DFT results

Calculations on 2H-WSe₂ with LDA yield a calculated direct band gap of 1.618 eV. Measurements on WSe2 (P63/mmc) find a smallest direct gap of 1.71 eV (2H, 77 K, A exciton transition energy, exciton binding not added). With r²SCAN, we obtain for tetragonal HfPt₂Cu (P4/mmm) (remark: without LO-TO splitting) a highest Γ-point phonon frequency of 176 cm^-1. With PET-MAD-S 1.6 (machine-learned potential), we obtain for Y2N (R-3m) a mean atomic volume of 21.6 Å³ per atom. With AM05, we obtain for MgCdZn4Se2Te4 (C222) (+1.2% shear strain between [100] and [010]) a calculated electronic band gap of 1.09 eV. Calculations on tetragonal Zn₄SSe₂Te (I4̄2m) with LDA yield a ΔH_f of -0.67 eV atom⁻¹. With SCAN+rVV10, we obtain for orthorhombic LaInGaSn (Pmmm) (remark: doubtful) an average Fermi velocity of 6.317 10⁵ m/s. With GW (G₀W₀@HSE06), we obtain for orthorhombic In₂GaAlP₄ (Pmm2) a calculated direct band gap of 2.252 eV. Calculations on Sr2ZnTe2F2 (P-4m2) with r²SCAN yield a calculated direct band gap of 2.296 eV. With MACE-MPA-0 (machine-learned potential), we obtain for monoclinic ordered Mg₀.₂₅Zn₀.₇₅O (Pm) a mean atomic volume of 12.3 Å³ per atom. With HSE06, we obtain for hexagonal IrCuAl₂ (P6̄m2) an electronic density of states near the Fermi level (within about 0.2 eV) of 0.454 states/eV per atom, an average Fermi velocity of 6.285 10⁵ m/s, a Voigt–Reuss–Hill shear modulus of 74.87 GPa, an E_VRH of 192.9 GPa, a single-crystal elastic constant C11 of 245.0 GPa and a single-crystal elastic constant C12 of 81.09 GPa. Calculations on TiGaSi (Cmcm) with rVV10 yield an electronic density of states near the Fermi level (within about 0.2 eV) of 0.528 states/eV per atom. Calculations on trigonal NaLiCdO₂ (P3m1) (-1.5% biaxial strain in the (11-20) plane) with r2SCAN+D4 yield a strain energy E_s of 2.309 meV atom⁻¹ and an average in-plane stress (tensile positive) of -2.053 GPa.